First-principles data

TASK on r2SCAN geometries gives InGaZnO4 (R3m) with Pb on 25% of the Zn sites (3.1×10²¹ cm⁻³) (crystal with Ga and Zn in separate layers, periodic array of neutral dopants, at the undoped r2SCAN lattice, site symmetry m, no spin-orbit coupling) (remark: not checked against measurements; the host is distorted throughout the cell) a calculated mean energy of the Pb s in-gap level relative to the valence band maximum of 1.63 eV, a calculated lower bound of the Pb s defect band in the gap, referenced to the VB edge of 1.01 eV, a calculated top of the in-gap Pb s band above the valence band maximum of 1.82 eV, an occupation of the in-gap Pb s state of 100 % and a percentage of the Pb s defect level within the gap projected onto Pb of 30 %.